Computed values

[r2SCAN+rVV10//rev-vdW-DF2] H2O* + F* → HF* + OH* step on the (111) surface of Mo (remark: the same calculation in rev-vdW-DF2 missed its lab check; a lower minimum lies just before the saddle): ETS − EIS, with the reactants adsorbed separately as the initial state = 0.47 eV
[rev-vdW-DF2] CH2C(O)CHCCHC* + O* → CHC(O)CHCCHC* + OH* step on the (0001) surface of Ru (remark: this method missed its lab check): ETS − EIS, with the reactants adsorbed separately as the initial state = 1.93 eV
[rev-vdW-DF2] CH2CHCHCH* + O* → CH2CHCHC* + OH* step on the (111) surface of Rh (remark: this method missed its lab check): ETS − EIS, with the reactants adsorbed separately as the initial state = 1.29 eV